Calculated properties

Formula & System & Functional & Remark & Result \\
\hline
clean Ru(0001) & band of the C-C stretch of CH bonded to two C and Ru (mixed with the bend of CH bonded to two C and Ru; the 3rd highest in wavenumber of 3 such; one mode per cell) at the reacting site before the step C5H5* → C5H4* + H* (earlier: Cp is adsorbed alone), 1.0 nm² surface cell & rev-vdW-DF2 & not checked against measurements & IR intensity per cell from the dynamic dipole normal to the surface 0.0 km/mol \\
amorphous InGaZnO4 with 6.9 OH per nm² & band of the Ga-O stretch of O bonded to Ga and Mo (mixed with the Mo-O stretch of O bonded to Ga and Mo; the higher in wavenumber of 2 such; one mode per cell) at the reacting site after the step O-H* + O-MoO2Cl* → (O)2MoO2* + HCl (earlier: MoO2Cl2 binds at O-H and loses Cl as HCl), 1.2 nm² cell & PBEsol & not checked against measurements; one small patch, and a learned potential made the glass; the product may have lower forms & IR intensity per cell from the dynamic dipole normal to the surface 4.4 km/mol \\
clean Cu(111) & band of the C-H stretch of CH bonded to two C and Cu (4 modes per cell) at the reacting site after the step RuCp2 → Ru(C5H5)* + C5H5*, 0.9 nm² surface cell & rev-vdW-DF2 & not checked against measurements; the product may have lower forms & IR intensity per cell from the dynamic dipole normal to the surface 0.2 km/mol \\
α-cristobalite SiO2(101) with 4.9 single silanols per nm² & band of the antisymmetric deformation of CH3 bonded to N (2 modes per cell) at the reacting site after the step O-HfCl3* + MeNH2 → O-HfCl2(NHMe)* + HCl (earlier: HfCl4 binds at O-H and loses Cl as HCl), 1.6 nm² cell & PBEsol & not checked against measurements; another conformer than in r2SCAN+rVV10; the product may have lower forms & IR intensity per cell from the dynamic dipole normal to the surface 7.2 km/mol \\
β-Si3N4(0001) with 6.0 NH2/nm² and 6.0 NH/nm² & band of the antisymmetric N-H stretch of weakly hydrogen-bonded NH2 bonded to Hf and Si (one mode per cell) at the reacting site before the step N-HfCl3* + N2H4 → N-HfCl2(NHNH2)* + HCl (earlier: HfCl4 binds at N-H and loses Cl as HCl), 1.5 nm² surface cell & r²SCAN+rVV10 & not checked against measurements & IR intensity per cell from the dynamic dipole normal to the surface 10 km/mol \\
clean Ir(111) & band of the up-and-down vibration of H bonded to three Ir (one mode per cell) at the reacting site before the step OMe* + H* → MeOH (earlier: MeOH dissociates at a bond to H), 1.0 nm² surface cell & r²SCAN+rVV10 & not checked against measurements & IR intensity per cell from the dynamic dipole normal to the surface 0.1 km/mol \\
otherwise hydrogen-saturated 2×1 silicon (001) surface & band of the antisymmetric deformation of GeH3 bonded to Ge (2 modes per cell) at the reacting site after the step Ge2H6(g) → Ge2H5* + H* (at the two atoms of one dimer (bare Si and bare Si)), 2.4 nm² surface cell & r²SCAN+rVV10 & not checked against measurements; the product may have lower forms & IR intensity per cell from the dynamic dipole normal to the surface 21 km/mol \\
hydroxylated α-Al2O3(0001) surface with 15.3 bridging OH groups per nm² & band of the Mo-Cl stretch of Cl bonded to Mo (the lower in wavenumber of 2 such; one mode per cell) at the reacting site after the step O-MoCl4* + H2O → O-MoCl3(OH)* + HCl (earlier: MoCl5 binds at O-H and loses Cl as HCl), 1.4 nm² surface cell & rev-vdW-DF2 & not checked against measurements; the product may have lower forms; less sure, as it couples to atoms that were held & IR intensity per cell from the dynamic dipole normal to the surface 0.7 km/mol \\
bare monoclinic HfO2(-111) & band of the rock of CH3 bonded to N (the 2nd highest in wavenumber of 3 such; one mode per cell) at the reacting site after the step SiMe2(NMe2)2 → SiMe2(NMe2)* + NMe2*, 1.3 nm² cell & PBEsol & not checked against measurements; the product may have lower forms; rough, from few k-points & sum of the two in-plane components of the infrared intensity per cell 10 km/mol \\
clean Mo(110) & band of the C-H stretch of CH bonded to two C and N (2 modes per cell) at the reacting site after the step SiH3(NiPr2) → SiH3* + NiPr2*, 1.1 nm² surface cell & r²SCAN+rVV10 & not checked against measurements; the product may have lower forms & IR intensity per cell from the dynamic dipole normal to the surface 91 km/mol \\
clean Al(111) & band of the C-O stretch of CO bonded to Ru (mixed with the C-O stretch of CO bonded to Al; the higher in wavenumber of 2 such; one mode per cell) at the reacting site after the step Ru(dmbd)(CO)3 → Ru(dmbd)(CO)2* + CO* (dmbd = 2,3-dimethylbutadiene), 1.1 nm² surface cell & r²SCAN+rVV10 & not checked against measurements; the product may have lower forms & IR intensity per cell from the dynamic dipole normal to the surface 160 km/mol \\